Formula, Symmetry, Case, Theory, Remark, Result
surface step SiH₂I₂* → SiHI₂* + H* on the Ni termination of δ-Ni₂Si(100) (cell axes b < a < c) covered beforehand with 5.7 CO per nm², -, 1.05 nm² surface supercell, r2SCAN+rVV10//rev-vdW-DF2, "the same calculation in rev-vdW-DF2 missed its lab check on clean surfaces' barriers; the layer rearranges into a higher form than its reference, and a lower one may exist; it may split as it lands; no saddle was found on the path", "forward barrier on the proposed reaction coordinate, measured from the adsorbed reactant 0.00 eV"
ZrHfO₄, #7, "substitutional antimony impurity at the hafnium site, polar orthorhombic phase, Hf and Zr in alternate (001) planes, charge 0, spin 1/2, about C1 symmetry, nucleus: O with 1 Hf at 2.06 Å and 2 Zr at 2.06 to 2.18 Å, 2.59 Å from the atom with the most spin", HSE06, this charge is never the stable one, spin-up minus spin-down p occupation in the atom's PAW sphere 0.025 electrons
antipolar o-Hf₀.₅Zr₀.₅O₂ (Pbca) with 3.12% Ba cation substitution compensated by 1.56% vacancies on the O sublattice, -, "in-plane cell vectors of the polar phase's (001) plane scaled by +3% biaxial strain, own orientation of lowest energy, one special quasi-random Zr₁₆Hf₁₅BaO₆₃ cell", r2SCAN, not checked against measurements, minimum pseudocubic lattice parameter 4.925 angstrom; length of the middle pseudocubic axis 5.206 angstrom; longest pseudocubic lattice parameter 5.447 angstrom
clean monoclinic ZrO₂(1̄11) substrate after HfI₄ adsorption, -, molecularly adsorbed at 0.75 per nm², r2SCAN+rVV10, -, closest bonding distance of adsorbate I to surface Zr 3.06 angstrom; closest bonding distance of adsorbate Hf to surface O 1.97 angstrom; maximum adsorption-induced Hf–I bond length change 0.350 angstrom
Co(iPr-amd)2 adsorbed on Co/Si-terminated CoSi(100) precovered with 5.1 Cl per nm², -, "1.56 nm² cell, iPr-amd: N,N'-diisopropylacetamidinate", RPBE//rev-vdW-DF2, "the same calculation in rev-vdW-DF2 missed its lab check on clean surfaces; includes a transfer of charge that depends on the cell, and is probably overstated; close to its periodic image, so may depend on the cell's size; may be bound too weakly, as this method favours another spin; it binds differently on the clean surface", weakening of adsorption relative to the clean surface (positive if weaker) 0.32 eV
TiSi, #62, "vacancy-mediated migration of copper, on the Ti site, paired with a V_Ti, axes b < c < a, rich limits from the pure elements or spontaneous vacancy formation, competing phases ignored", r2SCAN, this method missed its lab check; diffusion in real samples may be far faster, "activation energy of diffusion with equilibrium vacancies, Ti-rich 6.28 eV; activation energy of diffusion with equilibrium vacancies, Si-rich 4.67 eV"
Os, #194, "self-supporting film (orientation (0001), thickness 1.08 nm), 5 atomic planes, ordered array of 7.7 N adatoms per nm² on the upper surface", PBEsol on rescaled r2SCAN geometries, not checked against measurements, "E_ads per N atom (vs. ½ N₂, negative = exothermic, ZPE excluded) -0.96 eV"
WSi₂, #139, substitutional Si on the W sublattice paired with a single W vacancy, r2SCAN, this method missed its lab check on diffusion in compounds; a lower path may exist, basal-plane migration energy 4.81 eV; in-plane (basal) migration barrier E_m (reference: lowest metastable intermediate on the path) 4.68 eV; activation energy for migration along [001] 6.93 eV
polar orthorhombic (Pca21) ZrO₂ with Se on 3.12% of the anion sites, -, "Zr₃₂O₆₂Se₂ cell, zero applied stress, homogeneous P reversal with polar → spacer and spacer → polar layer transformation", r2SCAN, not checked against measurements, "energy barrier to polarisation reversal, ΔE_b 77.3 meV per formula unit; ΔE(reversed − initial), same dopant site occupancy 39.5 meV per formula unit; switched charge density along c divided by two (P_s) 55.0 μC cm⁻²"
tetragonal (P42/nmc) ZrO2 with Sr on 6.25% of the cation sites and W on 6.25% of the cation sites, -, "stress-free, one quasi-random Zr28Sr2W2O64 cell", r2SCAN+rVV10, -, effective number of nearest neighbors of O 3.0; mean bond distance of O to its bonded neighbours 2.118 angstrom
ferroelectric orthorhombic HfO₂, -, "strontium-carbon pair (Sr(Hf)–C(O)), charge -2, at a 4-fold site of O, C1 symmetry, local vibrational mode: the only one, an asymmetric Hf-C-Hf stretch", HSE06 at r2SCAN's lattice, "its lab check passed, but had no case like this", harmonic vibrational frequency 901 cm-1
α-cristobalite SiO₂ cut along the (101) plane and hydroxylated to 4.9 Q³ Si–OH groups per nm², -, "etch step (*CH2)(*O)2SiF + H(g) → (*CH2)(*O)SiF• + *OH (H• breaking the Si-O back bond, from the O side; CH2 in place of one of the site's O neighbours), 1.63 nm² supercell", r2SCAN+rVV10, -, "computed thin-slab energy gap before the reaction step, taking surface states into account 6.70 eV; computed E_g (thin slab with surface states, after the step, any gaseous product desorbed) 2.59 eV"
BN, -, "recoiling B atom, hexagonal BN structure, bonded to 3 N, 192-atom cell at 0 K, at r2SCAN+rVV10's lattice, kicked along [0.82 0.18 -1 0.92], 69° from pointing at a bonded neighbour, on a line that passes 0.7 Å from the B atom 4.3 Å ahead, one trajectory after a recoil of 35.7 eV", HSE06 on r2SCAN geometries, "not checked against measurements; run without spin, though a magnetic state lies lower", stored energy E_stored of the displacement damage after structural relaxation 16.90 eV
a single As adatom on bare GaAs(110), -, -, r2SCAN+rVV10, -, "d(ad–Ga), shortest, most stable site 2.37 angstrom; adatom height at the lowest-energy site, relative to the outermost atom of the clean surface 1.10 angstrom; net atomic charge from Bader analysis at the most stable site -0.21 e; absolute Hirshfeld spin moment of the adatom at its most stable site 0.65 μB"
TiN, Fm-3m, "cleavage through a sheet of V on Ti sites in the (100) plane, 2.79 V per nm² or 1 per 4 primitive cells of the plane, neutral cell, cut between atomic planes 2.12 Å apart, with Ti and N outermost on both sides", RPBE on rescaled r2SCAN geometries, not checked against measurements, segregation energy per V atom from the bulk to the relaxed fracture surface (negative for an embrittler) 0.13 eV; relative change in relaxed work of separation with respect to the pure crystal 2.7 %; relaxed cleavage energy (sum over both faces) 2.10 J/m^2
α-Al₂O₃, #167, "vacancy-carbon pair (Vac(O)–C(Al)), total magnetization (μB): 1 for q = +2, 0 for q = +1", HSE06 + one-dimensional multiphonon theory, "one charge is never the lowest (negative U); a lower electronic state was found; one vibration describes it poorly; other routes probably dominate; depends on where the coupling is taken; such values missed their lab check badly, and real capture can be far faster", "σ_n (direct multiphonon, 300 K, q = +2) 2e-20 cm²; σ_n (direct multiphonon, 150 K, q = +2) 3e-20 cm²; σ_n (direct multiphonon, 450 K, q = +2) 2.9e-20 cm²; electron capture coefficient C_n at room temperature by direct multiphonon capture, initial charge state +2 3.8e-13 cm³/s; activation energy of the electron capture cross-section near 300 K, charge state +2 0.00 eV"